W2MoS3Se3, isolated sheet
functional: DFT-PBEsol
calculated electronic band gap: 1.74 eV